Computed values

Q: What does GGA-PBE give for Rb₃ScBr₆ (P2₁/c)?
A: The net magnetization is 0.0 μB/atom.

Task: estimate the r²SCAN result for YNiAl4 (Cmcm).
Answer: modulus of elasticity in shear 67 GPa and E-modulus 164 GPa

Q: What does r²SCAN give for YPt2Sn (P63/mmc)?
A: The net magnetization is 0.0 μB/atom.

Task: estimate the r²SCAN result for NaHgVO₄ (Cmcm).
Answer: theoretical density 5.68 g/cm^3 and cohesive energy 4.41 eV atom⁻¹

Task: estimate the r²SCAN result for Li₂FeN (P6/mmm).
Answer: formation energy -0.4 eV atom⁻¹

Task: estimate the GGA-PBE result for half-Heusler ZrCoSb.
Answer: net magnetization 0.0 μB/atom

Q: What does r²SCAN give for Ce₂Fe₄SiP₃ (P4mm)?
A: The volume per atom is 15 Å^3/atom.

Task: estimate the GGA-PBEsol result for YbHO (F-43m).
Answer: Hubbard-I promotion energy of an f electron into empty conduction states 6.9 eV

Q: What does DD-r2SCANH with spin-orbit coupling give for CsLuO₂ (P6₃/mmc)?
A: The computed band gap is 5.1 eV.

Q: What does GGA-PBE give for ReGa₂Ge (P4₂/mnm)?
A: The theoretical density is 8.79 g/cm^3 and the cohesive energy is 4.28 eV atom⁻¹.

Q: What does r²SCAN give for Sr2MgMn2P2O2 (I-4m2)?
A: The largest site-resolved magnetic moment is 3.97 μB, the μ0M is 0.00 T, the absolute value of the spin polarization at EF is 100 % and the energy of the lowest non-ferromagnetic order relative to the ferromagnetic state is -57 meV per magnetic atom.

Task: estimate the GGA-PBE result for ErV2B6 (P6/mmm).
Answer: theoretical density 6.89 g/cm^3, decomposition energy ΔEd (compound minus competing phases) 20 meV atom⁻¹ and DOS(EF) 0.28 per eV per atom